Q: What does HSE give for a neutral Cu-on-Pd antisite (site 2 of 7) in Pd14CuBi in Amm2 (32-atom cell)?
A: The D(E) averaged from about 0.4 eV below to about 0.4 eV above EF is 0.856 states/eV per atom.

Task: estimate the r²SCAN result for Co_Cu in Cu (6.25% Co) (remark: doubtful: the k-mesh, or the interpolation on it, may be too coarse).
Answer: D(E) averaged from about 0.4 eV below to about 0.4 eV above EF 0.318 states/eV per atom

Q: What does r²SCAN give for monoclinic Si5C in P2/m?
A: The D(E) averaged from about 0.4 eV below to about 0.4 eV above EF is 0.084 states/eV per atom.

Q: What does rMS-RPBEl give for W substituting for Sn in Cu3Sn in P63/mmc (16.7% W)?
A: The D(E) averaged from about 0.4 eV below to about 0.4 eV above EF is 0.359 states/eV per atom.

Q: What does r²SCAN give for W_V in orthorhombic NbV2C in Cmcm (1 in 12)?
A: The D(E) averaged from about 0.4 eV below to about 0.4 eV above EF is 0.440 states/eV per atom.

Q: What does HISS give for Zr_Pt in 1T-PtSe2 in P-3m1 (1 in 9)?
A: The D(E) averaged from about 0.4 eV below to about 0.4 eV above EF is 0.081 states/eV per atom.

Q: What does GGA-PBEsol give for NaAuGe in Imm2?
A: The D(E) averaged from about 0.4 eV below to about 0.4 eV above EF is 0.285 states/eV per atom.

Q: What does GGA-PBEsol give for monoclinic TiVNi2SiGe3 in C2/m?
A: The D(E) averaged from about 0.4 eV below to about 0.4 eV above EF is 0.638 states/eV per atom.

Q: What does OFR2 give for tetragonal SrCa2LaIr in P4/mmm?
A: The D(E) averaged from about 0.4 eV below to about 0.4 eV above EF is 0.733 states/eV per atom.

Task: estimate the BEEF-vdW result for Nb substituting for Sc in Sc2Mn2CSi2 in I4/mmm (1 in 10).
Answer: D(E) averaged from about 0.4 eV below to about 0.4 eV above EF 0.755 states/eV per atom, spin polarization ratio near the Fermi energy -5.10 %, net magnetic moment of the simulation cell (spin only) 8.597 Bohr magnetons and maximum site-projected spin moment 1.364 Bohr magnetons

Q: What does HSEsol give for a neutral La interstitial in La2Ru3CoGa4 in P-4m2 (30-atom cell)?
A: The D(E) averaged from about 0.4 eV below to about 0.4 eV above EF is 0.387 states/eV per atom, the spin polarization ratio near the Fermi energy is -1.37 %, the net magnetic moment of the simulation cell (spin only) is 4.86 Bohr magnetons and the maximum site-projected spin moment is 1.917 Bohr magnetons.

Q: What does HSE give for trigonal Nb6CrGa2 in P31m?
A: The D(E) averaged from about 0.4 eV below to about 0.4 eV above EF is 0.670 states/eV per atom.

Q: What does HSE give for tetragonal ScMnRuSi2 in I-4m2?
A: The D(E) averaged from about 0.4 eV below to about 0.4 eV above EF is 0.291 states/eV per atom, the spin polarization ratio near the Fermi energy is 7.31 % and the maximum site-projected spin moment is 3.513 Bohr magnetons.

Q: What does vdW-DF-cx give for neutral V_Ge (next to 4 Nb, 1 Sc and 4 Y) in tetragonal YScNb2Ge2 in P4mm (24-atom cell)?
A: The D(E) averaged from about 0.4 eV below to about 0.4 eV above EF is 0.927 states/eV per atom.

Task: estimate the GGA-PBEsol result for a neutral Pd vacancy (next to 5 Hf, 3 Pd and 4 Si) in HfPdSi in P21/m (36-atom cell).
Answer: D(E) averaged from about 0.4 eV below to about 0.4 eV above EF 0.342 states/eV per atom

Task: estimate the vdW-DF2 result for La4SbSe2S in Fmmm.
Answer: D(E) averaged from about 0.4 eV below to about 0.4 eV above EF 0.624 states/eV per atom

Q: What does GGA-PBEsol give for rhombohedral Ba4O3 in R-3m?
A: The D(E) averaged from about 0.4 eV below to about 0.4 eV above EF is 0.411 states/eV per atom.

Task: estimate the HSE12 result for monoclinic FeAuSb4 in P2_1/c.
Answer: D(E) averaged from about 0.4 eV below to about 0.4 eV above EF 0.335 states/eV per atom

Task: estimate the r2SCAN+rVV10 result for Ca3CrN3 in Cmcm.
Answer: D(E) averaged from about 0.4 eV below to about 0.4 eV above EF 0.138 states/eV per atom and spin polarization ratio near the Fermi energy 62.72 %

Q: What does r²SCAN give for Hf_Cr in C15 NbCr2 in Fd-3m (25% Hf)?
A: The D(E) averaged from about 0.4 eV below to about 0.4 eV above EF is 0.691 states/eV per atom.

Task: estimate the optPBE-vdW result for tetragonal Pd2AuSn in P4/mmm.
Answer: D(E) averaged from about 0.4 eV below to about 0.4 eV above EF 0.516 states/eV per atom

Task: estimate the HSE result for Sn_In (4-fold site) in orthorhombic ScIn2S4 in Imma (1 in 8).
Answer: D(E) averaged from about 0.4 eV below to about 0.4 eV above EF 0.196 states/eV per atom

Task: estimate the r2SCAN+SOC result for monoclinic IrRhPt4Al8 in P2/m.
Answer: D(E) averaged from about 0.4 eV below to about 0.4 eV above EF 0.144 states/eV per atom and ΔE_mix vs. R-3m RhPt2Al4 and R-3m IrPt2Al4 0.519 meV atom⁻¹

Task: estimate the HSE result for a neutral Zr-on-Hf antisite in HfZrAs2S2 in C2 (30-atom cell).
Answer: D(E) averaged from about 0.4 eV below to about 0.4 eV above EF 0.131 states/eV per atom